Computed values

| Crystal | System | Theory | Remark | Result |
|---|---|---|---|---|
| dissociation of adsorbed SiClCH3 into adsorbed SiCH3 and adsorbed Cl on the Si-terminated (021) surface of C49-TiSi2 (indexed with a < c < b) | - | r2SCAN+rVV10//rev-vdW-DF2 | the same calculation in rev-vdW-DF2 missed its lab check | forward activation barrier from the adsorbed reactant 0.39 eV |
| O solute in an interstitial site of the asymmetric Σ17 (61.9°) (1 $\bar{5}$ 5)/($\bar{7}$ $\bar{1}$ 1) grain boundary of bcc Mo | rank 57 among 60 sites, lowest MLIP energy first, solute density 0.71 nm⁻² | LAK + Landauer transport | the same calculation in r2SCAN missed its lab check on pure metals' clean boundaries | solute contribution to the specific grain boundary resistance 0.026 fΩ m²; area-specific resistance 1.05 fΩ m²; mean reflection coefficient for electrons arriving from the (1 $\bar{5}$ 5) grain 53.7 %; mean reflection coefficient for electrons arriving from the ($\bar{7}$ $\bar{1}$ 1) grain 56.3 %; Landauer conductance per unit area 0.5237 ×10¹⁵ S/m² |
| Ta on W's site in amorphous W2N | mean over sites | r2SCAN meta-GGA | a learned potential made the glass | Q$_{B}$(Ta) 0.96 e; atomic volume of Ta from Bader analysis 14.3 Å3; local moment on the Ta atom 0.0 μB; first-neighbour distance of the Ta atom 2.38 Å |
| the gas-phase dissociative ionization e⁻ + TeCl(NEtMe) → Te(NEtMe)⁺ + Cl + 2 e⁻ | - | r2SCAN-D4//ωB97X-D3(BJ) | not checked against measurements; a ground state's spin is unsure | thermochemical threshold at 0 K 10.04 eV |
| gaseous pyrrolidine⁺ | doublet, cation of: pyrrolidine | ωB97X-D3(BJ) | - | least positive CH$_{2}$ fragment charge (Hirshfeld) 0.11 e; most positive Hirshfeld charge on a single CH$_{2}$ group 0.24 e; sum of Hirshfeld atomic charges in the NH group 0.31 e; lowest Hirshfeld group spin population ρ$_{s}$(CH$_{2}$) 0.01; maximum Hirshfeld α − β electron population of any one CH$_{2}$ group 0.15; spin population (Hirshfeld) of the NH moiety 0.69 |
| bixbyite Y$_{2}$O$_{3}$ | vacant yttrium site ($\mathrm{Va_{Y}}$), charge +1, spin 1, on the Y site with 6 O at a mean 2.28 Å, about C1 symmetry, nucleus: Y with 6 O at 2.17 to 2.40 Å, 2.4 Å from the atom with the most spin | PBEsol on HSE06 geometries | the state is in doubt | spin density integrated over the atom's Voronoi cell -0.006 electrons |
| the reaction SiH3CH3* → CH3* + SiH3* on Si-terminated tetragonal WSi2(112) | - | r2SCAN+rVV10//rev-vdW-DF2 | not checked against measurements | reaction energy E$_{rxn}$, non-interacting separate adsorbates -1.36 eV |
| near-interface N dangling bond back-bonded to three Ga for Si$_{3}$N$_{4}$ on polar GaN faces | 1.0 Å into the GaN from interface 2, the N face, (000-1), of GaN against Si3N4, total charge +1, reaction: N-H + H on an anion → bare N + H2 | r2SCAN meta-GGA | one path at one site in one model; the bonds that change differ from those named; the path dips below its start; a lower spin state wasn't relaxed; not checked against measurements | E(initial) − E(neutral DB) − E(H$_{2}$, gas) − E(hole at GaN VBM) -4.43 eV |
| tetragonal MoSi$_{2}$ | rhodium replacing molybdenum ($\mathrm{Rh_{Mo}}$) | RPBE | not checked against measurements | lowest eigenvalue of the elastic dipole tensor (positive for lattice expansion) -2.7 eV; intermediate eigenvalue of the elastic dipole tensor (positive for lattice expansion) 1.0 eV; P$_{1}$ (elastic dipole principal values ordered P$_{1}$ ≥ P$_{2}$ ≥ P$_{3}$, positive for dilatation of the crystal) 1.0 eV |
| O-precovered Ru(0001) (0.25 ML, hcp sites, 2×2) | C atom (in C3H7ClSi; bonded to 3 H and C) of reacted Si(nPr)Cl3 (split into C3H7ClSi (on O and Ru) and 2 × Cl (on Ru)), adsorbed at a surface density of 0.99 × 10¹⁴ per cm² | RPBE ΔSCF on r2SCAN+rVV10 geometries | not checked against measurements; other products may be lower; the hole is probably overscreened in this small cell; a charge-transfer final state, so the main line may lie higher | core-level C 1s binding-energy shift (relative to C bonded to 3 H and C in gaseous Si(nPr)Cl3, after adding the adsorbate-free surface's work function) -0.88 eV |
| unsupported (100) nanosheet comprising 8 cationic layers of t-HfO$_{2}$ (P42/nmc) | planes indexed using lattice constants 3.6, 3.6, 5.2 Å, after adsorption of 2 H$_{2}$O on each face of the 37 Å² cell | r2SCAN+rVV10 | not checked against measurements | ECoN in cation layer 1 from the surface (mean of both sides) 6.3; ECoN in cation layer 2 from the surface (mean of both sides) 7.05; ECoN in cation layer 3 from the surface (mean of both sides) 6.6; ECoN in cation layer 4 from the surface (mean of both sides) 6.75 |
| HfO$_{2}$/SiO$_{2}$ on Si$_{0.75}$Ge$_{0.25}$(001) pseudomorphically strained to Si | mean line of the regular Si atoms inside the amorphous SiO2 on the channel's upper face in a stack | r2SCAN ΔSCF on HSE06 geometries | one small model of the interface; the alloy is an ordered stand-in; the frozen core made Si's shifts 12% too large in test molecules; includes this model's interface dipole | Si 2p chemical shift from the average binding energy in the bulk-like region of the Si$_{0.75}$Ge$_{0.25}$ 3.82 eV |
| isolated neutral He–Fe diatomic system | lowest-energy state found, zero impact parameter, as a function of c.m. collision energy | scalar-relativistic PBE0 | not checked against measurements | minimum interatomic separation R$_{min}$ in a collision at 1 eV 1.690 Å; minimum interatomic separation R$_{min}$ in a collision at 3 eV 1.298 Å; minimum interatomic separation R$_{min}$ in a collision at 10 eV 0.994 Å; minimum interatomic separation R$_{min}$ in a collision at 30 eV 0.765 Å; minimum interatomic separation R$_{min}$ in a collision at 100 eV 0.532 Å; minimum interatomic separation R$_{min}$ in a collision at 300 eV 0.3631 Å |
| aqueous half-reaction [Ir(NH3)3(H2O)3]⁴⁺ + e⁻ ⇌ [Ir(NH3)3(H2O)3]³⁺ | - | r2SCAN-D4/SMD//B3LYP-D4 with no outer waters and a literature proton hydration energy | the same calculation in ωB97M-V/SMD missed its lab check; the method's mean absolute error on like measurements is 0.26 V | standard reduction potential vs. SHE 2.66 V |
| pristine TiN(100) | hexamethyldisilazane adsorbed, cell footprint 1.16 nm² | transition-state theory on rev-vdW-DF2//r2SCAN+rVV10 | not checked against measurements | k$_{B}$ T² d ln k$_{des}$/dT for molecular desorption at 250 °C 0.68 eV; log10 k$_{des}$ (k$_{des}$ in s⁻¹) for desorption of the intact molecule at 150 °C 10.5; log10 k$_{des}$ (k$_{des}$ in s⁻¹) for desorption of the intact molecule at 250 °C 12.1 |
| HfO$_{2}$ on (001)-oriented Si | model's 5 O atoms bonded to two Hf and one Si in the amorphous HfO2 in a stack | PBEsol on HSE06 geometries | atoms' shifts narrowly missed their lab check; one small model of the interface | mean initial-state O 1s BE shift vs. the mean line inside the a-HfO$_{2}$ 0.64 eV; minimum initial-state O 1s core-level shift relative to the mean line inside the amorphous HfO$_{2}$ 0.30 eV; max. initial-state O 1s BE shift (vs. mean BE inside the a-HfO$_{2}$) 0.83 eV |
| isolated slab with 2 metal-atom layers built from bulk ferroelectric Pca21 ZrO$_{2}$ in the (001) orientation | polar axis: c, supercell: 1x2, area: 53 Å², O²⁻ moved from − face to + face: 1 per supercell, face signs: as-cut polarization | r2SCAN+rVV10 | not checked against measurements; the film left that phase as it relaxed, and what it became depends on the search; the k-mesh can miss a band edge | ionization energy at the positive polar face 7.39 eV; ionisation potential at the negatively polarised face 7.12 eV; E$_{vac}$ − E$_{CBM}$ at the positive polar face 3.23 eV; EA (negative polar face) 2.95 eV; computed band gap (counting any surface states) 4.17 eV |
| gas-phase dissociative ionization e⁻ + GeMe3(OMe) → GeMe3 + OCH3⁺ (rearranged) + 2 e⁻ | - | PBE0-D3(BJ)//ωB97X-D3(BJ) | not checked against measurements | thermochemical threshold at 0 K 11.16 eV |
| normally bonded Si-Si pair close to the interface in SiO$_{2}$-on-Si(001) model 3 | 1.6 Å into the Si from interface 1, total charge 0, reaction: Si-Si + HF → Si-F + H-Si | r2SCAN meta-GGA | one path at one site in one model; an end point may not be fully relaxed; not checked against measurements | IS energy referenced to the separated reactants, neutral site and gas-phase HF -0.19 eV; energy of the transition state with respect to the neutral site plus free HF 1.60 eV; final-state energy relative to the isolated neutral site and gas-phase HF -0.44 eV |
| gas-phase reaction AsMe3 + HF → AsMe2F + CH4 | - | ωB97M-V//PBE0-D3(BJ) | not checked against measurements; the barrier from the reactants' complex may be much higher | one-step barrier height in enthalpy at 298 K with respect to the free reactants 193.6 kJ mol⁻¹; one-step Gibbs free energy barrier at 298 K and 1 bar relative to the separated reactants 232 kJ mol⁻¹; one-step Gibbs free energy barrier at 500 K and 1 bar relative to the separated reactants 260 kJ mol⁻¹; one-step Gibbs free energy barrier at 700 K and 1 bar relative to the separated reactants 287 kJ mol⁻¹ |
| diamond-structure Si (Fd-3m) in which As replaces 0.781% of the atoms (N_As = 3.9×10²⁰ cm⁻³) | neutral dopants in a periodic supercell, undoped r2SCAN lattice parameters, without SOC | LAK on r2SCAN geometries | not checked against measurements | Fermi energy measured from the bottom of the conduction band 0.151 eV |
| ion-pair production in the gas phase (e + WO$_{2}$Cl$_{2}$ → WOCl$_{2}$⁺ + O⁻ + e) | - | B2GP-PLYP-D3(BJ)//ωB97X-D3(BJ) | not checked against measurements | thermochemical threshold at 0 K 14.50 eV |
| amorphous InGaZnO_x (In/Ga/Zn molar ratio 2/1/2) | O atom (neighbours In at 2.07 Å (which has 5 O), Zn at 2.08 Å (4 O), In at 2.11 Å (6 O), In at 2.18 Å (6 O)), defect-free quenched configuration #4, spectral broadening 1 eV, measured ZnO peak used as the energy calibration standard | r2SCAN with half a core hole | such values missed their lab check; a learned potential made the glass | O K-edge onset energy (σ = 0.25 Mb) 531.85 eV; O K-edge XAS centroid (528–548 eV) 538.57 eV; E$_{peak}$ (O K-edge XAS, peak 1 of 2) 533.9 eV; O K-edge photoabsorption peak location (no. 2 of 2) 537.8 eV |
| clean Cu(111) vs. methylated amorphous SiO$_{2}$ as a proxy for SiOCH, with Si-CH$_{3}$ and OH densities of 2.8 and 1.4 nm⁻² | initial uptake of RuO4 after the inhibitor 1-hexyne (100 Pa; a layer with a one-molecule gap in each cell wherever it stays), P$_{prec}$ = 10 Pa | transition-state theory on optB88-vdW//r2SCAN+rVV10 (no better than guessing on published processes) | r2SCAN+rVV10 missed its lab check on sticking probabilities; first steps on ideal surfaces, not a film's selectivity; one patch of a glass that a learned potential made; the slab may have a lower form; this approach missed its lab check on selectivity; uptake on Cu(111) may be too high; uptake on SiOCH may be too low | log10 of the relative uptake rate on Cu(111) versus SiOCH at 150 °C 12.0; log10 of the relative uptake rate on Cu(111) versus SiOCH at 250 °C 10.5; log10 of the relative uptake rate on Cu(111) versus SiOCH at 350 °C 9.5 |